At the HSE06 hybrid DFT level, a substitutional Sr atom (Sr_C) in cubic C in Fd-3m (remark: this charge state isn't settled) shows a minimum Sr–C interatomic distance in charge state +2 of 2.03 Å, a Δr(Sr) from the lattice site, q = +2 of 0.08 Å, a minimum Sr–C interatomic distance in charge state +1 of 2.00 Å, a Δr(Sr) from the lattice site, q = +1 of 0.12 Å, a minimum Sr–C interatomic distance in charge state 0 of 1.98 Å and a Δr(Sr) from the lattice site, q = 0 of 0.24 Å.